Computed values

amorphous Ga-Zn-O with Ga:Zn = 2:1, H atom (neighbours Ga at 1.67 Å (which has 4 O), Zn at 1.86 Å (4 O); nearest O at 2.43 and 2.50 Å) at an O vacancy holding one H (charge 0; as H on metal; the missing O was bonded to 2 Ga and 2 Zn; nearest metals Ga at 1.8 Å, Ga at 2.0 Å, Zn at 2.1 Å, Zn at 2.7 Å and Zn at 2.8 Å)
functional: r²SCAN
remark: not checked against measurements; a learned potential made the glass; this form is never the stable one in HSE06
one-third of the trace of the ¹H hyperfine tensor: 165 MHz
A_min(¹H) (hyperfine principal value of smallest magnitude): 161 MHz
¹H hyperfine coupling tensor principal component (intermediate in magnitude): 164 MHz
largest-magnitude eigenvalue of the ¹H hyperfine matrix: 171 MHz